Calculated properties

CN5Nb6 in Amm2
functional: PBEsol+DMFT
calculated energy gap: 0.00 eV

O6ScSr2Ta in P4/mmm
functional: HSEsol
calculated energy gap: 4.43 eV

GaMn2Si in Cmmm
functional: DFT-LDA
calculated energy gap: 0.00 eV

Ca2ZrMnO6 in Fm-3m, on the lattice of Sr2ZrMnO6
functional: HSE06 hybrid DFT
calculated energy gap: 3.38 eV